Crystal  Space group  Theory  Reflectance (450 nm) [%]  Reflectance (550 nm) [%]  Reflectance (633 nm) [%]  Reflectance (650 nm) [%]
Ca2Pd3AuIn2  #156  DFT (r2SCAN)  47  56  70  71
Ca2Zn4InAl3  #115  DFT (r2SCAN)  55  59  52  50
Pd3Au8  #12  DFT (r2SCAN)  51  56  60  61
La5SbS4  #71  r2SCAN+rVV10  23  18  20  22
GdNiSn  #62  DFT (r2SCAN)  42  45  47  47
germanium telluride  #166  r2SCAN+rVV10  55  49  47  47
Nb10Ge7  P-31m  DFT (r2SCAN)  48  50  54  55
ScPd6Cu  Fm-3m  DFT (r2SCAN)  63  56  54  54
ScCo2AlC  #63  DFT (r2SCAN)  46  51  50  51
Hf4PtN2  #63  DFT (r2SCAN)  42  48  53  53
TaPdTe5  #63  r2SCAN+rVV10  40  46  50  50
La4SiAsS2  #10  r2SCAN+rVV10  30  27  27  28
Fe5AlSi4  P4/mmm  DFT (r2SCAN)  44  48  45  44
TiCrRuGa  #216  DFT (r2SCAN)  51  48  55  54
YbAgGa2  #62  DFT (r2SCAN)  60  54  56  55
Ti3VRh12  #123  DFT (r2SCAN)  71  69  67  67